When gaseous CoF2(OH)⁺ (sextet, cation of: difluoro(hydroxo)cobalt) is calculated with ωB97M-V//ωB97X-D3(BJ) (remark: the quartet is spin-contaminated, so the true gap may differ much; a ground state's spin is unsure), the quartet-state electronic energy with respect to the sextet state is 0.12 eV.
We ran B2GP-PLYP-D3(BJ)//ωB97X-D3(BJ) on gaseous CoF2Cl⁺ (sextet, cation of: chlorodifluorocobalt) (remark: the quartet is spin-contaminated, so the true gap may differ much; a ground state's spin is unsure) and found that its quartet-state electronic energy with respect to the sextet state is 0.06 eV.
When gaseous FeOF2⁻ (sextet, anion of: difluorooxoiron) is calculated with ωB97M-V//ωB97X-D3(BJ) (remark: the quartet is spin-contaminated, so the true gap may differ much), the quartet-state electronic energy with respect to the sextet state is 0.30 eV.
When gaseous Mo(CO)(N2)⁺ (sextet, cation of: carbonyl(dinitrogen)molybdenum) is calculated with ωB97M-V//ωB97X-D3(BJ), the quartet-state electronic energy with respect to the sextet state is 0.56 eV.
When gaseous ReI3⁻ (sextet, anion of: rhenium triiodide) is calculated with ωB97M-V//ωB97X-D3(BJ), the quartet-state electronic energy with respect to the sextet state is 0.55 eV.
When gaseous RuS⁺ (sextet, cation of: ruthenium monosulfide) is calculated with B2GP-PLYP-D3(BJ)//ωB97X-D3(BJ) (remark: a ground state's spin is unsure), the quartet-state electronic energy with respect to the sextet state is 0.34 eV.
We ran PBE0-D3(BJ)//ωB97X-D3(BJ) on gaseous FeF2(CO)3⁺ (sextet, cation of: tricarbonyldifluoroiron) (remark: a ground state's spin is unsure) and found that its quartet-state electronic energy with respect to the sextet state is -0.04 eV.
When gaseous MnMe(CO)3⁺ (sextet, cation of: tricarbonyl(methyl)manganese) is calculated with ωB97M-V//ωB97X-D3(BJ) (remark: a ground state's spin is unsure), the quartet-state electronic energy with respect to the sextet state is 0.42 eV.